Computed values

Sb$_{4}$SSe$_{5}$ [C2/m]; r2SCAN+D3(BJ) (remark: doubtful: it includes the strain energy of another functional's geometry); E$_{f}$ -0.2 eV per atom
AlAsSe$_{3}$ [C2/m]; MACE-MPA-0+D3(BJ) (machine-learned potential); lowest zone-center optical phonon frequency (negative if imaginary) 39.87 cm-1